[r²SCAN+rVV10, from the elastic constants] Sc5N7 (space group P4/mmm, no. 123): longitudinal sound speed of a polycrystal = 7.49 km/s, shear sound speed of a polycrystal = 3.89 km/s, Debye temperature from the elastic constants = 467 K
[r²SCAN, from the elastic constants] Ag16In16PSe15S15At (space group P1): longitudinal sound speed of a polycrystal = 3.63 km/s, shear sound speed of a polycrystal = 1.61 km/s, Debye temperature from the elastic constants = 180 K
[r²SCAN, from the elastic constants] Ti5N6 (space group P3): longitudinal sound speed of a polycrystal = 9.75 km/s, shear sound speed of a polycrystal = 5.85 km/s, Debye temperature from the elastic constants = 889 K
[r²SCAN+rVV10, from the elastic constants] CsCuTiSeS2 (space group C2221, no. 20): longitudinal sound speed of a polycrystal = 3.16 km/s, shear sound speed of a polycrystal = 1.81 km/s, Debye temperature from the elastic constants = 192 K
[r²SCAN, from the elastic constants] Sr23CePoTe7O48 (space group P-1): longitudinal sound speed of a polycrystal = 5.73 km/s, shear sound speed of a polycrystal = 3.08 km/s, Debye temperature from the elastic constants = 413 K
[r²SCAN, from the elastic constants] Sc2MgCu2 (space group P4/mbm, no. 127): longitudinal sound speed of a polycrystal = 4.94 km/s, shear sound speed of a polycrystal = 2.20 km/s, Debye temperature from the elastic constants = 279 K
[r²SCAN+rVV10, from the elastic constants] Cs2MgS3 (space group P-1, no. 2): longitudinal sound speed of a polycrystal = 2.94 km/s, shear sound speed of a polycrystal = 1.54 km/s, Debye temperature from the elastic constants = 156 K
[r²SCAN+U, from the elastic constants] Cr8PaTiSn7As7O48 (space group C2, no. 5): longitudinal sound speed of a polycrystal = 7.75 km/s, shear sound speed of a polycrystal = 4.30 km/s, Debye temperature from the elastic constants = 637 K
[r²SCAN, from the elastic constants] AlF3 (space group Pmmn): longitudinal sound speed of a polycrystal = 6.40 km/s, shear sound speed of a polycrystal = 4.30 km/s, Debye temperature from the elastic constants = 575 K
[r²SCAN, from the elastic constants] Pa3Si (space group Pm-3m): longitudinal sound speed of a polycrystal = 3.82 km/s, shear sound speed of a polycrystal = 2.13 km/s, Debye temperature from the elastic constants = 243 K
[r²SCAN, from the elastic constants] Sc5Hf6N12 (space group C2/m, no. 12): longitudinal sound speed of a polycrystal = 7.20 km/s, shear sound speed of a polycrystal = 4.37 km/s, Debye temperature from the elastic constants = 631 K